DFT results

B3LYP-D4/C-PCM run on first transition state in the aqueous cleavage of the B-N bond of B(NH2)2-NHB(NH2)2 (a cluster model of boron nitride) by water (helped by H3PO4), 3 further explicit waters, etchant at 1 mol/L, associative path; at this point: B-O forms and H transfer finished: B-N distance (bond to the leaving group) = 1.456 Å, magnitude of the imaginary frequency = 213 cm-1, B-O distance (forming bond) = 2.013 Å, angle between the forming bond and the bond to the leaving group = 102 degrees
ωB97X-D3(BJ) run on homogeneous gas-phase protolytic reaction between BBr3 and HN(CH3)2 producing BBr2N(CH3)2 and HBr finished: B-N distance (new bond in the first product) = 1.39 Å, B-N Mayer bond order (new bond in the first product) = 1.54, Hirshfeld charge on the B in the first product = 0.12 e, H-Br distance (new bond in the second product) = 1.42 Å, H-Br Mayer bond order (new bond in the second product) = 0.99